Simulation summary

Within HISS, a sheet of LiTlCl4 [C2/m] (3 layers) is found to have an ionization energy of 9.41 eV.

Within HSE06, the (010) surface of SrAu2SiSe4 [No. 23] (15.4 Å film) is found to have a CBM depth below vacuum of 3.75 eV.